Computed values

compound  space group  case  theory  formation energy (EF = Eg/2) [eV]
Al2Ga2As2O9  Pbam  Er at the As position, at the chemical potential limit most favorable to the defect  r2SCAN with HSE06 band edges  1.23